Calculated properties

- first intermediate in the aqueous cleavage of the Si-Si bond of Si(SiH3)3-SiH3 (a cluster model of silicon) by water (helped by NH3), 3 further explicit waters, etchant at 1 mol/L, associative path; at this point: adduct: B3LYP-D4/C-PCM Si–Si(leaving group) distance 2.344 Å, internuclear separation R(Si–O) of the new bond 1.890 Å, angle θ between the newly formed bond and the bond to the leaving group (LG) 92 °
- transition state in the aqueous oxidation of the Si-Si bond of SiH(SiH3)2-SiH3 (a cluster model of silicon) by H2O2 with HCl, 3 further explicit waters, etchant at 1 mol/L, its parts already together, one-step oxidation; at this point: 2 Si-O bonds form, Si-Si breaks, O-O breaks and 2 H transfers: B3LYP-D4/C-PCM Si–Si(leaving group) distance 2.455 Å, absolute value of the imaginary frequency 564 cm⁻¹, d(Si–O) of the forming bond 2.614 Å, angle between the incoming and leaving groups at the reaction center 42 °
- TS2 of Si–Si bond oxidation by H2SO5(aq), SiH2(OH)–SiH3 silicon model cluster, 3 further explicit waters, etchant at 1 mol/L, its parts already together, multistep oxidation; at this point: Si-O forms, Si-Si breaks, O-O breaks and 2 H transfers: B3LYP-D4/C-PCM Si–Si(leaving group) distance 2.452 Å, absolute value of the imaginary frequency 497 cm⁻¹
- first intermediate in the aqueous cleavage of the Si-Si bond of Si(SiH3)2F-SiH3 (a cluster model of silicon) by water (helped by H3PO4), 3 further explicit waters, etchant at 1 mol/L, associative path; at this point: adduct: B3LYP-D4/C-PCM Si–Si(leaving group) distance 2.485 Å, internuclear separation R(Si–O) of the new bond 1.741 Å, angle θ between the newly formed bond and the bond to the leaving group (LG) 91 °
- second transition state in the aqueous cleavage of the Si-Si bond of SiH(OSiH3)2-SiH3 (a cluster model of silicon's native oxide) by F⁻ with NH4⁺, 3 further explicit waters, etchant at 1 mol/L, its parts already together, associative path; at this point: Si-Si breaks: B3LYP-D4/C-PCM Si–Si(leaving group) distance 2.954 Å, absolute value of the imaginary frequency 110 cm⁻¹
- second intermediate in the aqueous cleavage of the Si-Si bond of SiH(OH)-SiH2 in the ring SiH(OH)(SiH2)5 (a cluster model of amorphous silicon) by HF, 3 further explicit waters, etchant at 1 mol/L, associative path; at this point: with the bond broken and a new group on the center: B3LYP-D4/C-PCM Si–Si(leaving group) distance 4.215 Å, internuclear separation R(Si–F) of the new bond 1.635 Å, angle θ between the newly formed bond and the bond to the leaving group (LG) 104 °
- second transition state in the aqueous cleavage of the Si-Si bond of SiHF2-SiH3 (a cluster model of silicon) by HF with H3O⁺, 3 further explicit waters, etchant at 1 mol/L, its parts already together, associative path; at this point: Si-Si breaks and H transfer: B3LYP-D4/C-PCM Si–Si(leaving group) distance 2.973 Å, absolute value of the imaginary frequency 175 cm⁻¹
- second intermediate of Si–Si bond scission in SiH(SiH3)(OH)–SiH3 (Si cluster model) by aqueous NH2O⁻, 3 further explicit waters, etchant at 1 mol/L, associative path; at this point: with the bond broken and a new group on the center: B3LYP-D4/C-PCM Si–Si(leaving group) distance 4.250 Å